Simulation summary

Compound & System & Method & Remark & Result \\
\hline
a-HfO$_2$ (6.7 OH/nm²) & reaction [C6H6O3P]* + HfCl4 → Cl* + [C6H6O3P]HfCl3* at a full inhibitor layer of phenylphosphonic acid (bound by PhPO3H2 + OH* → PC6H5O3* + H* + H2O; 3.3 per nm²), supercell area 1.19 nm², p$_{gas}$ = 10 Pa & transition-state theory on HSE06-D3(BJ)//r2SCAN+rVV10 & not checked against measurements; from a constrained structure, not a true saddle; in the adsorbed product the ligand only bridges to the surface; one patch of a glass that a learned potential made; the product can fall back, so it assumes a further step that takes 1 s; the top may be a constrained point on the way into the layer; the top of the way in, as none of the reaction's own was located; with estimated vibrations & log10 of net reaction events per site per second at 150 °C, disregarding competing reactions 2.3; log10 of net reaction events per site per second at 250 °C, disregarding competing reactions -0.8; log10 of net reaction events per site per second at 350 °C, disregarding competing reactions -3.0 \\
a-SiO$_2$ (4.1 OH/nm²) & reaction O-[C5H10F3Si]* + MoCl5 → O-MoCl4* + [C5H10F3Si]Cl at a full inhibitor layer of (dimethylamino)dimethyl(3,3,3-trifluoropropyl)silane (bound by SiMe2(C2H4CF3)(NMe2) + H* → SiC5H10F3* + C2H7N; 2.1 per nm²), supercell area 1.45 nm², p$_{gas}$ = 10 Pa & transition-state theory on rev-vdW-DF2//r2SCAN+rVV10 & not checked against measurements; one patch of a glass that a learned potential made; the slab has a lower form; with estimated vibrations & log10 of net reaction events per site per second at 250 °C, disregarding competing reactions -17.9; log10 of net reaction events per site per second at 400 °C, disregarding competing reactions -14.1; log10 of net reaction events per site per second at 550 °C, disregarding competing reactions -11.6 \\
amorphous Al2O3 with 7.2 OH per nm², carrying the product of O-H* + RuCpEt(CO)2 → O-RuEt(CO)2* + CpH & H2 adsorbed, supercell area of 1.11 nm² & r2SCAN+rVV10 & one patch of a glass that a learned potential made; the precursor's own reaction is doubtful; the slab has a lower form & dipole moment change per cell upon adsorption (positive end outward = positive) -0.04 e Å; ZPE correction to E$_{ads}$ 0.05 eV; entropy change upon adsorption within the harmonic approximation, T = 250 °C, p = 1 bar -66 J/(mol K) \\
β-Si3N4(0001) with 6.0 OH and 6.0 NH per nm², carrying the product of O-H* + RuCpEt(CO)2 → O-Ru(C5H5)(CO)2* + C2H6 & reaction Ru(C5H5)(CO)2* + H2 → RuH(C5H5)(CO)2* + H* (with that H on an atom that held the fragment), supercell area 1.50 nm², p$_{gas}$ = 10 Pa & transition-state theory on r2SCAN+rVV10 & not checked against measurements; a product has no bond to the surface, and might desorb; other bonds change too; the slab has a lower form & log10(k$_{rev}$/s⁻¹) at 250 °C -5.7 \\
Pt (111), bare & reaction MoCl5 → MoCl4* + Cl* at a full inhibitor layer of butanal (bound by butanal → C4H7O* + ½ H2; 5.4 per nm²), supercell area of 1.67 nm² & optB88-vdW//r2SCAN+rVV10 & not checked against measurements; the adsorbed precursor is ionized, so this holds only at about one per cell; the inhibitors move aside, over an unknown barrier; the reference layer relaxed to a lower form & E$_a$ from the adsorbed state 1.87 eV \\
uncovered cubic TaN(100) in a distorted form & reaction [C5H4N]* + MoO2Cl2 → Cl* + [C5H4N]MoO2Cl* at a full inhibitor layer of pyridine (bound by pyridine → C5H4N* + ½ H2; 5.2 per nm²), supercell area of 1.54 nm² & r2SCAN+rVV10 & not checked against measurements; the ideal slab's distortion is peculiar to this cell; the reference layer relaxed to a lower form & adsorbed-product state energy with respect to the isolated reactants 1.38 eV \\
Cu (100), bare & reaction Ru(EtCp)2 → C14H17Ru* + H* (by C-H scission; Ru(EtCp)2 = bis(ethylcyclopentadienyl)ruthenium) at a full inhibitor layer of aniline (bound by aniline → C6H6N* + ½ H2; 3.9 per nm²), less one molecule per cell,, supercell area 1.01 nm², p$_{gas}$ = 10 Pa & transition-state theory on rev-vdW-DF2//r2SCAN+rVV10 & not checked against measurements; crowded by its periodic images; the inhibitors move aside, over an unknown barrier; with estimated vibrations & E$_a$(from adsorbed state, 250 °C) in the Arrhenius rate law 1.32 eV; log10 of the forward rate constant from the adsorbed state (s⁻¹) at 250 °C 0.9 \\
W (110), bare & reaction [C4H9S]* + MoO2(acac)2 → acac* + [C4H9S]MoO2(acac) (MoO2(acac)2 = bis(acetylacetonato)dioxomolybdenum) at a full inhibitor layer of butanethiol (bound by BuSH → C4H9S* + ½ H2; 6.1 per nm²), supercell area 1.48 nm², p$_{gas}$ = 10 Pa & transition-state theory on rev-vdW-DF2//r2SCAN+rVV10 & not checked against measurements; from a constrained structure, not a true saddle; its electronic state is in doubt; with estimated vibrations & log10 of the forward rate constant from the adsorbed state (s⁻¹) at 250 °C -71.4 \\